DFT results

At the r²SCAN level, an isolated sheet of Co1 S1 Te1 (remark: doubtful) shows a work function of 4.5 eV.

According to PBEsol, a (11-20) film of AuBi2As (about 10 Å thick (on the ordered crystal's own axes), with Ni for the outermost Au) has a work function of 4.4 eV.

At the BLYP level, the (100) surface of Al1 In1 Zr2 [I-4m2, tetragonal] (8.3 Å film) shows a work function of 3.4 eV.

At the r²SCAN level, the (001) surface of Al1 Cu2 [Cmcm, orthorhombic] (4.2 Å film) shows a work function of 4.8 eV.

According to r²SCAN, the (100) surface of Ni1 Pt8 [I4/mmm, tetragonal] (4.1 Å film) (remark: doubtful) has a work function of 5.0 eV.

At the BEEF-vdW level, the (10-10) surface of As1 Fr1 Sn1 [P63mc, hexagonal] (11.0 Å film) (remark: doubtful) shows a work function of 3.0 eV.

At the HSE06 level, the (100) surface of Sn2 Y1 Zn1 [P4/nmm, tetragonal] (4.3 Å film) shows a work function of 4.2 eV.

At the PBEsol level, the (10-10) surface of WPt5 [R32] (6.9 Å film) shows a work function of 5.2 eV.

At the HSE06 level, a Cl atom occupying a Se lattice site (ClSe) (site 1 of 3) in a sheet of In6 S2 Se3 Te1 (11.1% Cl) (remark: doubtful: the k-mesh, or the interpolation on it, may be too coarse) shows a work function of 4.2 eV.

At the HSEsol level, a (10-10) film of Hf6AgSb2 (about 13 Å thick (on the ordered crystal's own axes)) shows a work function of 4.1 eV.

According to r²SCAN, the (110) surface of TiTa2 [I4/mmm] (7.0 Å film) has a work function of 4.8 eV.

According to r2SCAN+rVV10, the (010) surface of In1 O4 W1 [P21/c, monoclinic] (7.2 Å film) has a work function of 5.3 eV.

According to HSE06, the (10-11) surface of PtAg2 [P-3m1] (9.2 Å film) has a work function of 4.6 eV.

At the r2SCAN+D3(BJ) level, the (010) surface of Pd1 Si1 Ti1 [Pnma, orthorhombic] (7.5 Å film) shows a work function of 4.5 eV.

According to GAM, the (001) surface of Ru6 Ti5 W1 [Immm, orthorhombic] (19.4 Å film) has a work function of 4.2 eV.

According to PBEsol, the (10-10) surface of Ga1 Hf1 Ru1 [P-62m, hexagonal] (6.1 Å film) has a work function of 4.3 eV.

At the PBEsol level, the (11-20) surface of AgAl6 [R-3m] (7.2 Å film) shows a work function of 4.1 eV.

According to LDA, the (110) surface of TiNbMnRu [F-43m] (8.6 Å film) has a work function of 4.8 eV.

At the GAM level, the (100) surface of Ti4TaN4 [I4/m] (13.3 Å film) shows a work function of 3.0 eV.

At the HSE06 level, the (0001) surface of CaAu3Zn3 [P63/m] (6.3 Å film) shows a work function of 3.4 eV.

According to r2SCAN+SOC, the (100) surface of TaIr2Cu [I4/mmm] (5.9 Å film) has a work function of 4.8 eV.

According to HSE06, a Si atom occupying a Ga lattice site (SiGa) (next to 1 Ga, 1 S and 2 Te) in a sheet of Ga2 S1 Te1 (1 in 16) (remark: doubtful) has a work function of 3.5 eV.

According to BEEF-vdW, the (001) surface of Co1 Ni5 Pd2 [Immm, orthorhombic] (15.0 Å film) has a work function of 4.9 eV.

At the BEEF-vdW level, the (11-20) surface of La2 P1 Te1 [R3m, rhombohedral] (8.5 Å film) shows a work function of 3.2 eV.

According to HSE06, the (001) surface of CrB-type SrGe [Cmcm] (10.3 Å film) (remark: doubtful) has a work function of 3.0 eV.

At the LDA level, the (10-10) surface of Ga3 Ge2 Sc3 Zn1 [P-62m, hexagonal] (11.8 Å film) shows a work function of 3.6 eV.

At the PBEsol level, a neutral Hf-on-Ti antisite defect (HfTi) (next to 4 S and 2 Se) in a sheet of Hf3 S4 Se6 Ti2 (30-atom cell) shows a work function of 5.4 eV.

At the PBEsol level, the (100) surface of Hf4 Se1 [I-42d, tetragonal] (4.1 Å film) shows a work function of 3.2 eV.

At the vdW-DF2 level, the (010) surface of Au5 Sn1 Y6 [Cmmm, orthorhombic] (15.2 Å film) shows a work function of 3.8 eV.

According to HISS+SOC, the (11-20) surface of Ba1 Rh2 Zn1 [R3m, rhombohedral] (10.9 Å film) has a work function of 3.0 eV.

According to BEEF-vdW, the (110) surface of BaHg2 [Imma] (8.6 Å film) has a work function of 3.1 eV.

At the HSEsol+SOC level, the (110) surface of Mg1 Rh2 Ta1 [P4/mmm, tetragonal] (4.3 Å film) shows a work function of 4.3 eV.